Relaxed structures from a DFT study of these cases:
- W on Ga's site near the interface of amorphous Al2O3 on amorphous InGa3Zn2O8
- W on Ga's site with added H near the interface of amorphous Al2O3 on amorphous InGa3Zn2O8

They can include metastable forms and reference structures, such as a clean host or a free molecule. Learned potentials proposed many of the starting structures, and made any amorphous part.

A periodic cell (Al52Ga29In10O158WZn20, charge +2, net moment 1 μB), relaxed in r2SCAN:
270
Lattice="11 0 0 0 11 0 0 0 25.3497" pbc="T T T"
O 7.918 9.409 0.207
Ga 8.33 3.954 0.306
O 0.332 9.96 0.323
In 2.54 3.932 0.465
O 5.576 7.192 0.576
Zn 7.691 0.385 0.662
Zn 3.655 0.681 0.729
Ga 9.634 9.127 0.933
Ga 5.544 5.254 0.952
Ga 3.471 7.382 1.025
O 8.972 5.528 1.068
O 5.875 3.224 1.206
O 3.695 5.501 1.174
In 0.02 6.238 1.249
O 1.559 7.781 1.211
O 9.019 2.831 1.597
O 3.041 2.308 1.667
Zn 10.953 2.91 1.781
O 3.321 10.117 1.759
O 0.429 1.033 1.862
O 6.305 0.34 2.031
Zn 1.468 9.739 1.982
O 9.058 10.601 2.104
O 0.822 4.529 2.305
O 9.885 7.809 2.302
Ga 6.026 2.042 2.591
Zn 8.316 6.383 2.738
O 5.998 5.519 2.782
O 3.993 7.853 2.789
O 7.249 8.005 2.986
Ga 10.314 0.385 3.24
In 7.322 10.03 3.342
Ga 2.775 1.949 3.429
Zn 8.701 3.507 3.352
Ga 5.651 7.271 3.376
Ga 3.868 9.888 3.492
O 0.4 9.835 3.675
O 4.622 2.435 3.827
Zn 4.758 4.464 3.803
O 7.248 2.312 3.945
O 1.015 6.788 3.887
Ga 10.716 8.085 3.938
Ga 1.313 4.879 4.056
O 2.771 0.305 4.162
O 8.672 5.17 4.221
O 9.939 1.882 4.307
Zn 2.851 7.211 4.361
O 5.491 9.954 4.355
O 1.766 3.006 4.488
O 3.17 5.265 4.643
O 8.655 10.641 4.879
O 3.152 8.937 5.12
O 5.276 7.303 5.203
Ga 8.221 1.435 5.304
Zn 1.665 10.18 5.279
O 9.869 7.894 5.51
Ga 5.408 2.308 5.562
O 5.793 4.146 5.553
Zn 10.586 3.004 5.83
O 0.514 4.731 5.774
Ga 4.96 9.046 5.95
In 7.684 4.959 6.08
Zn 4.691 5.799 6.208
O 6.6 1.115 6.262
O 8.67 2.872 6.504
In 2.397 3.749 6.456
Zn 10.662 6.327 6.499
In 8.871 9.347 6.56
O 3.924 2.276 6.694
O 0.603 10.086 6.845
O 6.814 8.965 6.969
O 4.624 10.38 7.232
O 0.887 2.451 7.313
O 9.047 5.779 7.32
O 6.144 5.874 7.532
O 1.114 7.133 7.508
O 3.548 5.063 7.631
Zn 1.375 0.59 7.677
Ga 6.436 10.727 7.723
O 8.411 0.112 7.922
Ga 0.568 8.715 8.131
O 4.029 8.044 8.325
Ga 4.267 1.655 8.388
In 7.863 2.289 8.451
Zn 2.696 6.625 8.462
O 9.704 8.881 8.516
Ga 5.222 4.659 8.739
In 6.117 7.658 8.676
O 2.954 0.422 8.884
O 6.001 1.226 8.869
Ga 0.228 2.668 9.062
Zn 8.796 5.212 9.093
Ga 4.022 9.746 9.07
O 6.98 4.048 9.24
O 0.046 0.8 9.3
O 9.568 3.319 9.409
O 4.267 3.163 9.476
O 5.928 9.73 9.532
Ga 9.461 10.765 9.492
O 1.541 3.705 9.85
O 1.196 9.204 9.774
O 7.661 6.975 9.884
O 5.061 5.991 10.067
Ga 9.235 7.872 10.114
O 10.167 6.312 10.157
Zn 1.654 0.082 10.443
O 8.265 1.015 10.39
O 2.268 6.541 10.445
Zn 6.442 0.257 10.693
Ga 3.059 3.152 10.852
Zn 6.859 5.439 10.939
In 0.586 5.176 11.011
O 9.442 9.519 10.962
O 3.413 9.602 10.962
Ga 2.06 8.304 11.189
O 2.739 1.507 11.53
In 9.048 2.544 11.512
Ga 3.868 6.117 11.486
O 0.338 0.304 12.032
O 10.84 3.338 11.981
O 8.087 4.346 11.962
O 3.543 4.401 12.127
O 5.671 0.674 12.425
O 7.667 8.242 12.417
O 5.749 6.11 12.545
O 0.678 8.345 12.543
Ga 10.477 9.776 12.468
Zn 4.197 10.386 12.594
O 2.942 7.269 12.764
Ga 1.696 1.112 12.98
O 0.721 5.415 13.106
O 5.004 8.629 13.311
O 8.288 1.575 13.471
W 6.521 7.603 13.515
Ga 6.416 1.776 13.67
Al 0.104 3.851 13.654
Al 7.936 4.465 13.686
Zn 4.715 4.628 13.726
Al 1.047 6.998 13.721
O 2.614 10.732 13.778
O 6.381 3.615 13.977
O 1.134 2.432 14.075
O 9.889 10.162 14.241
O 7.851 6.131 14.325
Al 3.691 7.664 14.378
O 9.484 3.949 14.454
Ga 9.27 0.841 14.836
O 10.593 7.354 14.765
O 4.935 6.466 14.905
O 2.232 6.657 15.052
O 6.945 8.411 15.079
O 3.548 3.93 15.295
O 5.531 1.563 15.379
Al 9.097 6.68 15.508
O 3.544 9.001 15.524
Al 10.371 8.982 15.496
Al 2.432 10.397 15.524
O 0.704 4.164 15.746
Al 2.261 5.07 15.789
Al 1.18 2.341 15.867
O 10.393 1.87 16.023
O 2.365 1.087 16.095
O 0.821 9.732 16.125
O 8.032 0.365 16.17
Al 4.756 3.024 16.236
Al 9.835 3.707 16.292
O 9.014 8.275 16.395
Al 6.256 0.391 16.464
Al 5.322 6.189 16.576
O 9.099 5.349 16.677
O 8.148 3.078 16.84
O 5.736 4.46 16.809
Al 7.278 8.561 16.817
O 5.806 9.77 16.819
O 6.922 6.669 17.186
Al 4.235 9.102 17.235
Al 7.469 4.674 17.276
O 4.283 7.329 17.439
O 2.543 5.242 17.536
Al 8.215 1.51 17.587
O 2.968 10.266 17.553
O 4.275 2.192 17.705
O 1.533 2.652 17.78
Al 1.17 9.677 17.926
Al 2.734 1.14 17.954
O 6.567 1.086 18.075
O 10.348 3.583 18.206
O 1.556 7.982 18.235
Al 2.816 6.816 18.293
Al 1.245 4.353 18.471
O 1.04 0.349 18.614
O 9.468 0.965 18.647
Al 0.007 1.916 18.632
O 0.255 5.809 18.64
O 7.24 8.692 18.598
O 10.481 9.236 18.56
O 7.706 4.882 19.023
Al 7.44 6.921 19.012
Al 9.608 5.126 19.082
Al 10.877 7.53 19.093
Al 5.205 1.691 19.215
O 9.162 6.906 19.232
O 4.723 9.256 19.476
Al 9.571 10.383 19.526
O 3.482 0.988 19.655
Al 6.47 9.82 19.776
O 3.48 6.733 19.897
O 6.047 6.452 20.033
O 6.141 2.906 20.191
O 1.978 4.291 20.158
O 0.576 2.001 20.308
O 5.769 0.421 20.448
O 8.078 10.342 20.375
Al 1.101 0.245 20.541
Al 6.245 4.699 20.554
Al 4.916 7.761 20.626
O 2.171 9.792 20.555
Al 3.87 10.49 20.63
O 9.973 4.724 20.754
O 0.356 7.484 20.797
O 10.543 10.505 20.939
Al 3.033 5.48 21.004
O 6.394 8.757 21.304
Al 1.436 3.053 21.353
O 4.502 4.582 21.389
Al 6.74 1.706 21.556
Al 1.835 8.229 21.616
Al 0.211 5.84 21.692
O 3.709 8.339 21.873
O 8.404 2.412 21.971
O 7.317 4.952 22.012
Al 7.747 9.686 22.003
O 1.956 6.298 22.113
Al 8.976 4.271 22.154
O 1.178 0.524 22.317
O 2.843 2.501 22.302
O 4.035 10.982 22.435
O 0.58 4.039 22.487
Al 4.292 3.415 22.701
Al 10.762 10.319 22.709
O 7.057 0.17 22.752
O 5.763 2.483 22.848
O 9.22 9.127 22.794
O 9.866 6.014 22.865
Al 2.651 0.879 23.102
O 5.136 6.497 23.141
O 0.959 8.952 23.087
Al 6.672 5.832 23.427
Al 4.309 7.962 23.487
Al 5.452 10.869 23.53
Al 8.841 1.825 23.6
Al 9.357 7.517 23.593
O 9.374 3.641 23.949
O 10.115 0.621 23.962
O 7.659 7.194 23.993
O 5.536 9.177 24.053
Al 0.14 4.011 24.153
O 4.171 3.579 24.448
O 3.004 8.063 24.644
O 2.212 0.586 24.742
Al 5.795 2.626 24.774
O 6.718 4.649 24.797
Al 1.186 8.468 24.827
O 5.141 0.928 24.877
O 7.605 1.98 24.86
O 1.01 5.239 25.012
O 10.404 7.764 24.992
Al 6.688 8.259 25.073
O 0.63 2.655 25.163
Al 0.536 0.812 25.344

A periodic cell (Al52Ga29HIn10O158WZn20, charge +4), relaxed in r2SCAN:
271
Lattice="11 0 0 0 11 0 0 0 25.3497" pbc="T T T"
O 7.899 9.405 0.235
Ga 8.323 3.943 0.306
O 0.328 9.967 0.339
In 2.545 3.94 0.452
Zn 7.642 0.368 0.628
O 5.585 7.209 0.632
Zn 3.647 0.702 0.721
Ga 5.547 5.261 0.95
Ga 9.629 9.132 0.934
Ga 3.472 7.382 1.025
O 8.965 5.519 1.08
O 5.875 3.229 1.215
O 3.698 5.502 1.197
In 0.006 6.243 1.233
O 1.557 7.781 1.224
O 9.008 2.835 1.623
O 3.042 2.33 1.679
Zn 10.947 2.937 1.766
O 3.319 10.161 1.791
O 0.446 1.06 1.858
O 6.304 0.346 2.045
Zn 1.479 9.727 1.972
O 9.06 10.599 2.118
O 0.791 4.556 2.338
O 9.887 7.81 2.316
Ga 6.018 2.046 2.589
Zn 8.317 6.392 2.728
O 6.01 5.522 2.789
O 3.992 7.877 2.796
O 7.268 8.008 3.051
Ga 10.336 0.399 3.2
Zn 8.66 3.541 3.344
In 7.327 10.037 3.332
Ga 2.767 1.959 3.43
Ga 5.652 7.279 3.351
Ga 3.88 9.927 3.51
O 0.405 9.847 3.68
O 4.62 2.453 3.836
Zn 4.756 4.474 3.785
Ga 10.726 8.094 3.937
O 7.221 2.316 3.979
O 1.03 6.809 3.95
Ga 1.314 4.904 4.069
O 2.78 0.334 4.205
O 8.689 5.189 4.234
O 9.948 1.852 4.313
Zn 2.874 7.227 4.359
O 5.503 10.009 4.382
O 1.755 3.013 4.503
O 3.182 5.266 4.661
O 8.609 10.641 4.914
O 3.166 8.953 5.138
O 5.286 7.327 5.197
Ga 8.254 1.451 5.293
Zn 1.66 10.174 5.258
Ga 5.459 2.339 5.54
O 9.928 7.923 5.548
O 5.819 4.178 5.556
Zn 10.651 2.993 5.779
O 0.545 4.738 5.809
Ga 4.97 9.058 5.938
In 7.707 5 6.081
Zn 4.709 5.818 6.191
O 6.657 1.212 6.365
In 2.437 3.746 6.442
O 8.731 2.911 6.472
Zn 10.689 6.33 6.513
In 8.881 9.345 6.547
O 3.975 2.281 6.696
O 0.66 10.098 6.875
O 6.859 8.958 7.005
O 4.67 10.375 7.248
O 0.927 2.441 7.314
O 9.046 5.848 7.349
O 6.162 5.895 7.524
O 3.577 5.06 7.625
O 1.121 7.142 7.555
Zn 1.464 0.607 7.657
Ga 6.468 10.706 7.748
O 8.448 0.123 7.901
Ga 0.653 8.75 8.152
In 7.849 2.257 8.337
Ga 4.323 1.639 8.378
O 4.049 8.038 8.359
Zn 2.722 6.61 8.462
O 9.752 8.957 8.583
Ga 5.244 4.649 8.704
In 6.148 7.643 8.693
O 3.003 0.409 8.888
O 6.041 1.19 8.923
Ga 0.253 2.623 9.06
O 7.01 4.01 9.141
Zn 8.822 5.073 9.054
Ga 4.074 9.738 9.088
O 0.101 0.75 9.295
O 9.555 3.186 9.383
Ga 9.5 10.775 9.44
O 4.305 3.148 9.463
O 5.968 9.704 9.553
O 1.569 3.645 9.849
O 7.706 6.99 9.919
O 1.135 9.156 9.87
Ga 9.363 7.725 9.966
O 5.114 5.956 10.051
O 10.233 6.164 10.066
O 2.312 6.506 10.438
Zn 1.71 0.04 10.453
O 8.336 0.843 10.474
Zn 6.448 0.238 10.729
Ga 3.109 3.115 10.846
Zn 6.886 5.442 10.927
In 0.668 5.127 11.026
O 3.421 9.61 10.959
O 9.399 9.293 11.14
Ga 2.124 8.257 11.223
O 2.753 1.481 11.536
In 9.055 2.479 11.512
Ga 3.927 6.093 11.485
H 8.492 9.138 11.623
O 8.076 4.297 11.903
O 0.331 0.292 12.004
O 10.831 3.321 11.97
O 3.571 4.378 12.111
O 5.658 0.691 12.43
O 7.457 8.52 12.358
O 5.755 6.17 12.51
O 0.742 8.315 12.58
Ga 10.611 9.756 12.569
Zn 4.17 10.428 12.62
O 2.991 7.233 12.743
Ga 1.685 1.115 12.98
O 0.698 5.405 13.099
O 4.941 8.663 13.356
O 8.273 1.549 13.451
W 6.467 7.671 13.501
Al 7.93 4.495 13.632
Ga 6.409 1.796 13.679
Al 0.078 3.838 13.659
Zn 4.701 4.636 13.749
Al 1.003 6.968 13.763
O 2.569 10.714 13.778
O 6.381 3.642 13.935
O 1.111 2.421 14.065
O 7.868 6.199 14.198
O 9.887 10.153 14.256
O 9.447 3.942 14.418
Al 3.656 7.661 14.398
Ga 9.241 0.839 14.844
O 10.564 7.367 14.773
O 4.946 6.484 14.88
O 2.218 6.638 15.042
O 6.939 8.423 15.062
O 3.534 3.937 15.284
O 5.519 1.58 15.372
Al 9.046 6.699 15.483
O 3.507 8.99 15.547
Al 10.353 8.985 15.546
Al 2.417 10.396 15.548
O 0.671 4.16 15.706
Al 2.234 5.052 15.792
Al 1.149 2.333 15.865
O 10.363 1.872 15.998
O 2.353 1.097 16.085
O 0.803 9.743 16.14
O 8.001 0.362 16.162
Al 4.728 3.027 16.245
Al 9.796 3.705 16.276
O 8.976 8.279 16.392
Al 6.223 0.391 16.461
O 9.041 5.344 16.613
Al 5.301 6.195 16.569
O 8.117 3.066 16.83
O 5.714 4.465 16.789
Al 7.246 8.568 16.824
O 5.778 9.763 16.796
O 6.898 6.685 17.166
Al 7.444 4.663 17.269
Al 4.214 9.103 17.283
O 4.253 7.318 17.428
O 2.511 5.233 17.529
Al 8.182 1.504 17.593
O 2.946 10.281 17.553
O 4.25 2.198 17.708
O 1.498 2.657 17.767
Al 1.155 9.683 17.945
Al 2.707 1.149 17.959
O 6.534 1.074 18.075
O 10.312 3.589 18.191
O 1.537 7.984 18.231
Al 2.787 6.807 18.288
Al 1.22 4.353 18.48
O 1.017 0.358 18.616
O 9.445 0.963 18.64
Al 10.976 1.923 18.638
O 0.229 5.808 18.635
O 7.217 8.696 18.597
O 10.459 9.237 18.554
O 7.688 4.887 19.008
Al 7.42 6.921 19.005
Al 9.586 5.126 19.095
Al 10.855 7.531 19.093
Al 5.178 1.696 19.223
O 9.141 6.907 19.223
O 4.698 9.262 19.44
Al 9.552 10.383 19.526
O 3.454 1 19.659
Al 6.452 9.83 19.77
O 3.46 6.733 19.887
O 6.028 6.453 20.027
O 6.123 2.908 20.194
O 1.964 4.295 20.158
O 0.554 2.012 20.309
O 8.057 10.351 20.374
Al 1.084 0.254 20.542
O 5.737 0.419 20.451
Al 6.22 4.703 20.562
Al 4.893 7.767 20.598
O 2.156 9.797 20.553
Al 3.854 10.501 20.63
O 9.956 4.727 20.761
O 0.336 7.486 20.796
O 10.527 10.506 20.937
Al 3.015 5.487 21.005
O 6.364 8.765 21.292
Al 1.424 3.057 21.355
O 4.488 4.597 21.4
Al 6.726 1.709 21.561
Al 1.817 8.232 21.612
Al 0.197 5.845 21.696
O 3.7 8.333 21.862
O 8.39 2.417 21.978
O 7.3 4.958 22.015
Al 7.725 9.687 21.998
O 1.941 6.309 22.114
Al 8.958 4.272 22.159
O 1.159 0.531 22.319
O 2.831 2.507 22.306
O 4.017 10.982 22.441
O 0.573 4.048 22.487
Al 4.28 3.421 22.706
Al 10.745 10.32 22.706
O 7.042 0.172 22.754
O 9.199 9.133 22.797
O 5.751 2.487 22.856
O 9.859 6.014 22.879
Al 2.634 0.884 23.097
O 0.945 8.955 23.09
O 5.113 6.486 23.212
Al 6.662 5.833 23.433
Al 4.292 7.968 23.479
Al 5.436 10.869 23.53
Al 8.836 1.827 23.601
Al 9.345 7.522 23.593
O 10.107 0.623 23.973
O 9.367 3.643 23.958
O 7.649 7.195 24.002
Al 0.132 4.023 24.149
O 5.524 9.177 24.054
O 4.167 3.577 24.457
O 2.207 0.596 24.744
O 2.998 8.078 24.655
Al 5.791 2.629 24.773
O 6.714 4.651 24.808
Al 1.18 8.475 24.826
O 5.156 0.923 24.894
O 7.605 1.99 24.87
O 1.011 5.243 25.02
O 10.39 7.773 25.002
Al 6.672 8.258 25.071
O 0.625 2.669 25.168
Al 0.53 0.821 25.336

A periodic cell (Al52Ga29HIn10O158WZn20, charge +4), relaxed in r2SCAN:
271
Lattice="11 0 0 0 11 0 0 0 25.3497" pbc="T T T"
O 7.912 9.414 0.225
Ga 8.322 3.946 0.307
O 0.331 9.968 0.334
In 2.546 3.942 0.451
Zn 7.671 0.385 0.648
O 5.578 7.198 0.585
Zn 3.652 0.699 0.724
Ga 9.634 9.134 0.934
Ga 5.55 5.261 0.95
Ga 3.477 7.381 1.018
O 8.962 5.521 1.076
O 5.887 3.234 1.214
O 3.7 5.502 1.19
In 0.007 6.246 1.233
O 1.563 7.783 1.215
O 9.012 2.828 1.614
O 3.041 2.327 1.67
Zn 10.948 2.935 1.765
O 3.315 10.155 1.783
O 0.441 1.059 1.864
O 6.31 0.347 2.042
Zn 1.474 9.727 1.977
O 9.06 10.601 2.123
O 0.796 4.555 2.322
O 9.883 7.81 2.305
Ga 6.019 2.046 2.591
Zn 8.312 6.382 2.736
O 5.999 5.525 2.789
O 3.994 7.871 2.788
O 7.256 8.005 3.025
Ga 10.331 0.402 3.216
Zn 8.67 3.51 3.349
In 7.324 10.032 3.339
Ga 2.758 1.952 3.422
Ga 5.647 7.278 3.371
Ga 3.867 9.92 3.507
O 0.4 9.847 3.68
O 4.611 2.445 3.825
Zn 4.739 4.469 3.778
O 1.01 6.806 3.936
Ga 10.709 8.1 3.935
O 7.217 2.31 3.984
Ga 1.301 4.897 4.061
O 2.766 0.326 4.198
O 8.67 5.164 4.229
O 9.924 1.855 4.327
Zn 2.854 7.227 4.342
O 5.492 9.993 4.371
O 1.749 3.012 4.486
O 3.167 5.27 4.65
O 8.602 10.629 4.926
O 3.154 8.947 5.128
O 5.274 7.319 5.206
Ga 8.22 1.431 5.319
Zn 1.653 10.174 5.277
Ga 5.426 2.319 5.54
O 9.873 7.913 5.517
O 5.783 4.162 5.553
Zn 10.594 3.002 5.803
O 0.514 4.728 5.79
Ga 4.959 9.062 5.938
In 7.666 4.961 6.069
Zn 4.669 5.808 6.188
O 6.607 1.163 6.331
In 2.4 3.737 6.434
O 8.684 2.874 6.517
Zn 10.649 6.331 6.473
In 8.851 9.332 6.571
O 3.937 2.281 6.684
O 0.611 10.082 6.864
O 6.804 8.961 6.994
O 0.889 2.439 7.313
O 9.017 5.81 7.298
O 4.623 10.372 7.254
O 6.106 5.874 7.537
O 1.071 7.126 7.539
O 3.522 5.064 7.623
Zn 1.377 0.586 7.684
Ga 6.432 10.72 7.746
O 8.402 0.108 7.951
Ga 0.553 8.718 8.148
Ga 4.268 1.635 8.365
In 7.844 2.27 8.432
Zn 2.667 6.623 8.444
O 4.004 8.034 8.383
O 9.688 8.887 8.534
Ga 5.179 4.652 8.714
In 6.095 7.652 8.673
O 2.949 0.418 8.889
O 5.988 1.213 8.904
Ga 0.204 2.661 9.044
Zn 8.809 5.202 9.054
Ga 4.018 9.746 9.089
O 6.951 4.028 9.205
O 0.033 0.798 9.32
O 9.547 3.311 9.407
O 4.235 3.149 9.451
Ga 9.452 10.754 9.513
O 5.924 9.719 9.555
O 1.177 9.209 9.797
O 1.504 3.695 9.853
O 7.64 6.948 9.863
O 5.042 5.952 10.089
Ga 9.206 7.858 10.112
O 10.138 6.299 10.16
O 8.262 1.007 10.411
O 2.216 6.533 10.443
Zn 1.633 0.081 10.45
Zn 6.434 0.257 10.702
Ga 3.027 3.118 10.819
Zn 6.864 5.354 10.861
In 0.544 5.158 11.018
O 9.431 9.496 10.985
O 3.411 9.602 10.977
Ga 2.062 8.304 11.194
Ga 3.792 6.078 11.442
O 2.717 1.484 11.522
In 9.051 2.528 11.524
O 10.823 3.337 12.004
O 8.077 4.332 11.965
O 0.314 0.294 12.08
O 3.516 4.367 12.102
O 7.648 8.108 12.32
O 5.682 0.67 12.443
O 5.777 6.032 12.538
Ga 10.485 9.746 12.48
O 0.703 8.332 12.57
Zn 4.195 10.403 12.594
O 3.001 7.262 12.75
Ga 1.701 1.094 12.997
O 0.74 5.405 13.1
O 5.072 8.614 13.3
W 6.5 7.493 13.421
O 8.299 1.546 13.485
Ga 6.435 1.76 13.694
Al 0.115 3.849 13.68
Zn 4.68 4.509 13.674
Al 7.936 4.477 13.691
Al 1.072 6.977 13.733
O 2.636 10.724 13.786
O 6.387 3.609 13.977
O 1.161 2.432 14.072
O 7.85 6.172 14.343
O 9.794 10.067 14.255
Al 3.718 7.668 14.395
O 9.476 3.962 14.459
H 7.934 9.185 14.568
O 10.633 7.312 14.798
Ga 9.273 0.812 14.856
O 5.066 6.588 14.915
O 7.167 8.697 14.917
O 2.287 6.631 15.034
O 3.593 3.959 15.284
O 5.543 1.558 15.391
Al 9.132 6.643 15.542
Al 10.424 8.943 15.53
O 3.566 8.996 15.534
Al 2.474 10.398 15.547
O 0.707 4.155 15.718
Al 2.27 5.055 15.798
Al 1.188 2.326 15.866
O 10.401 1.848 15.992
O 2.399 1.101 16.089
O 0.842 9.751 16.117
O 8.02 0.313 16.174
Al 4.775 3.031 16.251
Al 9.831 3.67 16.302
O 9.046 8.244 16.401
Al 6.233 0.351 16.465
Al 5.348 6.21 16.589
O 9.071 5.305 16.681
O 8.14 3.015 16.841
O 5.759 4.48 16.804
Al 7.318 8.595 16.818
O 5.812 9.705 16.767
O 6.932 6.769 17.134
Al 7.478 4.601 17.293
Al 4.246 9.083 17.307
O 4.267 7.301 17.44
O 2.541 5.22 17.537
O 2.981 10.274 17.542
Al 8.192 1.454 17.61
O 4.285 2.211 17.716
O 1.526 2.65 17.767
Al 1.184 9.681 17.938
Al 2.738 1.148 17.96
O 6.543 1.015 18.086
O 10.336 3.567 18.195
O 1.562 7.976 18.212
Al 2.807 6.794 18.3
Al 1.244 4.343 18.482
O 10.49 9.233 18.548
O 1.049 0.354 18.606
O 9.474 0.939 18.638
Al 0.002 1.905 18.638
O 0.25 5.8 18.614
O 7.296 8.744 18.595
O 7.702 4.89 19.009
Al 7.449 6.952 18.993
Al 9.607 5.127 19.084
Al 10.884 7.525 19.082
Al 5.195 1.688 19.235
O 9.168 6.907 19.211
O 4.734 9.257 19.422
Al 9.569 10.361 19.532
O 3.481 0.986 19.654
Al 6.483 9.847 19.773
O 3.48 6.737 19.9
O 6.053 6.463 20
O 6.155 2.904 20.181
O 1.975 4.298 20.163
O 0.578 2.004 20.306
O 8.079 10.38 20.395
Al 1.106 0.246 20.54
O 5.752 0.418 20.466
Al 6.245 4.706 20.55
O 2.174 9.792 20.535
Al 4.924 7.764 20.613
Al 3.875 10.485 20.64
O 9.975 4.728 20.75
O 0.366 7.476 20.782
O 10.554 10.49 20.932
Al 3.036 5.485 21.013
O 6.393 8.768 21.282
Al 1.433 3.056 21.358
O 4.509 4.584 21.382
Al 6.748 1.71 21.566
Al 1.837 8.233 21.609
Al 0.218 5.843 21.696
O 3.72 8.37 21.852
O 8.408 2.42 21.976
O 7.317 4.964 22.004
Al 7.74 9.696 22.011
O 1.964 6.312 22.12
Al 8.976 4.28 22.155
O 1.177 0.527 22.314
O 2.841 2.509 22.303
O 4.03 10.99 22.444
O 0.58 4.049 22.487
Al 4.294 3.419 22.699
Al 10.761 10.321 22.707
O 7.056 0.179 22.763
O 5.765 2.489 22.85
O 9.216 9.134 22.796
O 9.868 6.02 22.864
Al 2.646 0.887 23.103
O 5.136 6.515 23.123
O 0.959 8.954 23.083
Al 6.668 5.84 23.421
Al 4.308 7.981 23.473
Al 5.448 10.882 23.537
Al 8.848 1.833 23.602
Al 9.355 7.522 23.591
O 10.119 0.627 23.966
O 9.374 3.651 23.955
O 7.657 7.199 23.995
O 5.539 9.186 24.05
Al 0.138 4.022 24.151
O 4.175 3.588 24.448
O 3.008 8.072 24.642
O 2.211 0.595 24.744
Al 5.799 2.639 24.773
O 6.712 4.655 24.794
Al 1.188 8.473 24.824
O 5.154 0.938 24.892
O 7.612 1.995 24.866
O 1.014 5.247 25.015
O 10.401 7.772 24.995
Al 6.686 8.264 25.07
O 0.63 2.667 25.165
Al 0.536 0.821 25.341
